Calculated properties

PBE predicts that GaAlO3 [R3c] has a highest Γ-point phonon frequency of the simulation cell of 683.8 cm-1.
PBEsol predicts that Ca₂F₃Br [R3m] has a highest Γ-point phonon frequency of the simulation cell of 377.3 cm-1.
r²SCAN+D3(BJ)-ATM predicts that SnS₂ [P4₂/nmc] has a highest Γ-point phonon frequency of the simulation cell of 387.2 cm-1.
PBEsol gives CaPbZr₂O₆ [Pmm2] a highest Γ-point phonon frequency of the simulation cell of 752.5 cm-1.
PBE gives AlSb a highest Γ-point phonon frequency of the simulation cell of 311.6 cm-1.
LDA gives Si a highest Γ-point phonon frequency of the simulation cell of 520.0 cm-1.
PBE gives Sc₂AlGaO₆ [Cm] a highest Γ-point phonon frequency of the simulation cell of 743.4 cm-1 and an energy of mixing ΔE_mix (reference states: ScAlO₃ and ScGaO₃, both in space group Cm) of -7.793 meV/atom.
MACE-MPA-0 (machine-learned potential) gives Ag₂Cr₃SeS₅Te [P3] a highest Γ-point phonon frequency of the simulation cell of 392.1 cm-1.
PBE gives Ge₂CSi₇ [Cm] a highest Γ-point phonon frequency of the simulation cell of 708.4 cm-1 and an energy of mixing ΔE_mix (reference states: Ge₃Si₇ and C₃Si₇, both in space group Imm2) of 88.77 meV/atom.
PET-OMat-S (machine-learned potential) gives Ge₂BiSb₃Te₂Se₆ [Cm] a highest Γ-point phonon frequency of the simulation cell of 213.6 cm-1.
SevenNet-0 (machine-learned potential) predicts that Li₄TeSeO₈ [Amm2] has a highest Γ-point phonon frequency of the simulation cell of 801.1 cm-1 and an energy of mixing ΔE_mix (reference states: Li₂SeO₄ and Li₂TeO₄, both in space group Cmcm) of 7.094 meV/atom.
PET-OMat-S (machine-learned potential) predicts that SiGe₇ [P-43m] has a highest Γ-point phonon frequency of the simulation cell of 362.9 cm-1 and a mixing enthalpy (reference states: Si and Ge, both in space group Fd-3m) of 9.868 meV/atom.
PET-OMat-S (machine-learned potential) predicts that Sr₄Au₄AsPBi₂ [Imm2] has a highest Γ-point phonon frequency of the simulation cell of 184.2 cm-1 and an energy of mixing ΔE_mix (reference states: Sr₂Au₂AsBi and Sr₂Au₂PBi, both in space group P-6m2) of -1.147 meV/atom.
r2SCAN predicts that a sheet of HfSnMoS6 has a highest Γ-point phonon frequency of the simulation cell of 337.9 cm-1.
PBEsol predicts that MgCdF₄ [P4/mmm] has a highest Γ-point phonon frequency of the simulation cell of 454.7 cm-1.
PBE predicts that Zn₄S₃O [P-43m] has a highest Γ-point phonon frequency of the simulation cell of 374.5 cm-1 and an energy of mixing ΔE_mix (reference states: ZnO and ZnS, both in space group F-43m) of 67.71 meV/atom.
MACE-MPA-0+D3(BJ) (machine-learned potential) gives a 2D sheet of Ga₂SeTe a highest Γ-point phonon frequency of the simulation cell of 270.2 cm-1.
PET-MAD-S 1.6 (machine-learned potential) gives ZnHgB4C2Si2 [Pm] a highest Γ-point phonon frequency of the simulation cell of 1062 cm-1.
r2SCAN gives SiGe3 [P-4m2] a highest Γ-point phonon frequency of the simulation cell of 404.9 cm-1 and a mixing enthalpy (reference states: Si and Ge, both in space group Fd-3m) of 13.19 meV/atom.
r2SCAN predicts that CsKAgInBr₆ [F-43m] has a highest Γ-point phonon frequency of the simulation cell of 180.4 cm-1.
SevenNet-0 (machine-learned potential) predicts that BaPbHfSnO6 [I-4] has a highest Γ-point phonon frequency of the simulation cell of 729.7 cm-1.
SevenNet-0 (machine-learned potential) predicts that Cs2PdHgI3Cl3 [Fmm2] has a highest Γ-point phonon frequency of the simulation cell of 292.7 cm-1.
PBE predicts that Ba₂MoWO₈ [I-4] has a highest Γ-point phonon frequency of the simulation cell of 904.4 cm-1 and an energy of mixing ΔE_mix (reference states: BaWO₄ and BaMoO₄, both in space group I41/a) of 0.136 meV/atom.
PBE predicts that V₂Co₂SnSi [P-4m2] has a highest Γ-point phonon frequency of the simulation cell of 347.5 cm-1 and an energy of mixing ΔE_mix (reference states: VCoSi and VCoSn, both in space group F-43m) of 45.56 meV/atom.